Calculations on R8 Sn in R-3 with r2SCAN yield a DOS within ~0.2 eV of E_F of 0.137 states/eV per atom, a G_Hill of 24.85 GPa, an aggregate Young's modulus Y (VRH) of 61.71 GPa, a single-crystal elastic constant C11 of 80.24 GPa, a single-crystal elastic constant C12 of 26.26 GPa and a single-crystal elastic constant C13 of 22.14 GPa. In experiments on Sn (I41/amd), the shear modulus is 18 GPa (cast). In experiments on Sn (β (tetragonal), I41/amd), the Young's modulus is 44 GPa. Calculations on a 2D form of NbSSe with r2SCAN yield a DOS within ~0.2 eV of E_F of 0.964 states/eV per atom and a mean in-plane stiffness (2D Young's modulus) of 90.29 N/m. Calculations on orthorhombic Ti₂HfCN₂ in Immm (external pressure of 16 GPa) with LDA yield a DOS within ~0.2 eV of E_F of 0.317 states/eV per atom. With PBE, we obtain for orthorhombic CaCu₃Zn₂ in Cmmm ((010)-plane biaxial strain: -2%) a DOS within ~0.2 eV of E_F of 0.444 states/eV per atom and a strain-induced change in total energy of 6.948 meV/atom. Calculations on trigonal Ti₂NbCN₂ in P-3m1 ((0001)-plane biaxial strain: -3%) with PBE (remark: doubtful: the k-mesh, or the interpolation on it, may be too coarse) yield a DOS within ~0.2 eV of E_F of 0.373 states/eV per atom. Calculations on tetragonal InScPI in P4mm with SCAN (remark: doubtful) yield a DOS within ~0.2 eV of E_F of 0.065 states/eV per atom. Calculations on trigonal PtFe₂ in P-3m1 with LDA yield a DOS within ~0.2 eV of E_F of 1.231 states/eV per atom, a ⟨v_F⟩ of 2.587 10⁵ m/s, a spin polarisation near the Fermi level of -65.54 % and a maximum spin magnetic moment on a single atom of 2.638 Bohr magnetons. With PBEsol, we obtain for tetragonal WGeSi in I4mm ((001)-plane biaxial strain: +1.5%, cell clamped out of plane) a DOS within ~0.2 eV of E_F of 0.148 states/eV per atom, a strain-induced change in total energy of 10.11 meV/atom, a mean in-plane normal stress in the tension-positive convention of 7.350 GPa and a ⟨v_F⟩ of 4.554 10⁵ m/s. With PBEsol, we obtain for trigonal ZrTiVN₃ in P3m1 ((11-20)-plane biaxial strain: -2%) a DOS within ~0.2 eV of E_F of 0.488 states/eV per atom, a strain-induced change in total energy of 14.28 meV/atom and a mean in-plane normal stress in the tension-positive convention of -11.82 GPa. With rev-vdW-DF2, we obtain for monoclinic SnCdO₂ in Cm (remark: doubtful) a DOS within ~0.2 eV of E_F of 0.015 states/eV per atom. With LDA, we obtain for hexagonal VMoS₄ in P-6m2 (with the lattice vectors of TaMoS₄) a DOS within ~0.2 eV of E_F of 0.450 states/eV per atom, a spin polarisation near the Fermi level of -29.04 % and a maximum spin magnetic moment on a single atom of 0.520 Bohr magnetons. With revPBE, we obtain for orthorhombic Pt₃Pd₃GeSi₂ in Amm2 a DOS within ~0.2 eV of E_F of 0.197 states/eV per atom.